First-principles data

crystal  symmetry  system  method  distance r from the core center, most stable site, charge state -3 [Å]  excess Voronoi volume, in the undecorated dislocation core, of the lowest-energy site for defect charge -3 [%]
AlAs (aluminum arsenide)  F-43m, #216  Al vacancy at the As-core 90° Shockley partial, Burgers vector 1/6⟨112⟩, line along ⟨110⟩, glide plane (111), core structure: glide set, with the double-period reconstruction, one defect per 16.1 Å of line  r2SCAN  0.8  2.6